DFT results

Crystal  Symmetry  System  Theory  Remark  Result
spinel tin(IV) nitride  -  Sn-site vacancy (V_Sn), Wyckoff 16d, x = 0.5, y = 0.5, z = 0.5  r2SCAN with HSE06 band edges  further charges may be stable  zero phonon line (electron capture at charge +3) 1.01 eV; relaxation energy (electron capture at charge +3) 0.54 eV; mean phonon energy (electron capture at charge +3) 42 meV; lower bound on the Huang Rhys factor (electron capture at charge +3) 13.0; classical barrier to nonradiative capture (electron capture at charge +3) 0.10 eV; emission peak if radiative (electron capture at charge +3) 0.47 eV
magnesium telluromolybdate  P21212  F incorporated on the O sublattice (F_O), on the 4c site with fractional coordinates (0.22, 0.67, 0.11)  r2SCAN+rVV10 with HSE06 band edges  -  zero phonon line (hole capture at charge 0) 3.27 eV; relaxation energy (hole capture at charge 0) 1.12 eV; mean phonon energy (hole capture at charge 0) 49 meV; lower bound on the Huang Rhys factor (hole capture at charge 0) 22.7; classical barrier to nonradiative capture (hole capture at charge 0) 1.03 eV; emission peak if radiative (hole capture at charge 0) 2.15 eV